Eu₃InO (space group Pm-3m), dilute limit of Se doping by r2SCAN+rVV10 (remark: it replaces In; with a chemical potential of -1.59 eV for the replaced atom) → heat of solution from its element -3.92 eV
Mo (space group Im-3m), dilute Ca solute by DFT (r2SCAN) (remark: it replaces Mo) → heat of solution from its element 2.74 eV, heat of solution at saturation 2.74 eV, change of volume 5.6 Å³ per solute atom, strongest binding with a neighbouring vacancy 0.62 eV
β-tin (space group I4₁/amd), dilute limit of Ti doping by DFT (r2SCAN) (remark: it replaces Sn) → heat of solution from its element 0.70 eV, change of volume -8.6 Å³ per solute atom, strongest binding with a neighbouring vacancy -0.17 eV
face-centered cubic palladium, dilute limit of Ru doping by DFT (r2SCAN) (remark: it replaces Pd) → heat of solution from its element 0.40 eV, heat of solution at saturation 0.40 eV, change of volume -0.1 Å³ per solute atom, solute moment 2.4 μB